First-principles data

Q: What does r²SCAN give for hexagonal Al2Pt3Y (space group No. 194)?
A: The Re ε_r at 633 nm wavelength is -3.1 and the Im(ε) at 633 nm is 11.

Task: estimate the r²SCAN result for cubic GeNiSn (space group No. 216).
Answer: Re ε_r at 633 nm wavelength -3.1 and Im(ε) at 633 nm 42

Task: estimate the r²SCAN result for monoclinic Nb2Se (space group No. 12).
Answer: Re ε_r at 633 nm wavelength 2.4 and Im(ε) at 633 nm 22

Task: estimate the r²SCAN result for orthorhombic Cu2Pt5Rh (space group No. 55).
Answer: Re ε_r at 633 nm wavelength -20 and Im(ε) at 633 nm 22

Task: estimate the r²SCAN result for tetragonal CoMo4Nb5 (space group No. 123).
Answer: Re ε_r at 633 nm wavelength -4.1 and Im(ε) at 633 nm 25

Task: estimate the r²SCAN result for orthorhombic Ge2Si2Zr5 (space group No. 64).
Answer: Re ε_r at 633 nm wavelength 3.3 and Im(ε) at 633 nm 17

Q: What does r²SCAN give for monoclinic NbTa8W2 (space group No. 12)?
A: The Re ε_r at 633 nm wavelength is -1.1 and the Im(ε) at 633 nm is 14.

Task: estimate the r2SCAN+rVV10 result for monoclinic Bi4Ca (space group No. 15).
Answer: Re ε_r at 633 nm wavelength -6.2 and Im(ε) at 633 nm 30

Q: What does r²SCAN give for trigonal Ag6MgSr2 (space group No. 164)?
A: The Re ε_r at 633 nm wavelength is -16 and the Im(ε) at 633 nm is 9.2.

Q: What does r²SCAN give for hexagonal AlRu3Y2 (space group No. 194)?
A: The Re ε_r at 633 nm wavelength is -2.8 and the Im(ε) at 633 nm is 21.

Q: What does r²SCAN give for LiYbNb2O6F (space group I-4m2)?
A: The Re ε_r at 633 nm wavelength is 3.4 and the Im(ε) at 633 nm is 0.39.

Task: estimate the r²SCAN result for orthorhombic BaMg3Rh2 (space group No. 63).
Answer: Re ε_r at 633 nm wavelength -6.0 and Im(ε) at 633 nm 19

Task: estimate the r²SCAN result for tetragonal Ba2Cu3PdSn4 (space group No. 115).
Answer: Re ε_r at 633 nm wavelength -7.8 and Im(ε) at 633 nm 10

Task: estimate the r²SCAN result for SrMg2Rh2B (space group P4/mmm).
Answer: Re ε_r at 633 nm wavelength -0.47 and Im(ε) at 633 nm 11

Task: estimate the r²SCAN result for tetragonal Cu2FeZn (space group No. 99).
Answer: Re ε_r at 633 nm wavelength -7.5 and Im(ε) at 633 nm 11

Q: What does r²SCAN give for orthorhombic La2Pt9Zn (space group No. 65)?
A: The Re ε_r at 633 nm wavelength is -3.6 and the Im(ε) at 633 nm is 24.

Q: What does r2SCAN+rVV10 give for hexagonal barium zirconium selenide?
A: The Re ε_r at 633 nm wavelength is 9.9 and the Im(ε) at 633 nm is 3.2.

Task: estimate the r2SCAN+rVV10 result for Au3Bi4 (space group C2/m).
Answer: Re ε_r at 633 nm wavelength -25 and Im(ε) at 633 nm 25

Task: estimate the r²SCAN result for orthorhombic C2Fe2Y (space group No. 70).
Answer: Re ε_r at 633 nm wavelength 3.7 and Im(ε) at 633 nm 21

Q: What does r²SCAN give for trigonal Al2Cu3NiZr2 (space group No. 156)?
A: The Re ε_r at 633 nm wavelength is 10 and the Im(ε) at 633 nm is 18.

Task: estimate the r²SCAN result for orthorhombic AlGaHf (space group No. 65).
Answer: Re ε_r at 633 nm wavelength 6.0 and Im(ε) at 633 nm 23

Q: What does r²SCAN give for hexagonal LaPt4Zn6 (space group No. 187)?
A: The Re ε_r at 633 nm wavelength is -13 and the Im(ε) at 633 nm is 19.

Task: estimate the r²SCAN result for NbVPd2 (space group P4/mmm).
Answer: Re ε_r at 633 nm wavelength -7.4 and Im(ε) at 633 nm 25

Task: estimate the r²SCAN result for cubic AuNiRhSn (space group No. 216).
Answer: Re ε_r at 633 nm wavelength 0.02 and Im(ε) at 633 nm 14

Q: What does r²SCAN give for rhombohedral PdTe6Ti3 (space group No. 148)?
A: The Re ε_r at 633 nm wavelength is 3.7 and the Im(ε) at 633 nm is 12.

Task: estimate the r²SCAN result for orthorhombic B4Ni2Ti (space group No. 71).
Answer: Re ε_r at 633 nm wavelength -3.6 and Im(ε) at 633 nm 25

Q: What does r²SCAN give for hexagonal CoPZr (space group No. 194)?
A: The Re ε_r at 633 nm wavelength is 1.2 and the Im(ε) at 633 nm is 14.

Task: estimate the r²SCAN result for orthorhombic Ga2Ni3Pt (space group No. 65).
Answer: Re ε_r at 633 nm wavelength -7.1 and Im(ε) at 633 nm 21

Task: estimate the r²SCAN result for tetragonal AlVW2 (space group No. 131).
Answer: Re ε_r at 633 nm wavelength 5.0 and Im(ε) at 633 nm 28

Task: estimate the r²SCAN result for cubic CaIrP (space group No. 198).
Answer: Re ε_r at 633 nm wavelength 7.3 and Im(ε) at 633 nm 17

Q: What does r²SCAN give for tetragonal Al3Rh4Sc (space group No. 123)?
A: The Re ε_r at 633 nm wavelength is 6.0 and the Im(ε) at 633 nm is 18.

Q: What does r²SCAN give for AlB2Fe2 MAB phase?
A: The Re ε_r at 633 nm wavelength is 8.5 and the Im(ε) at 633 nm is 16.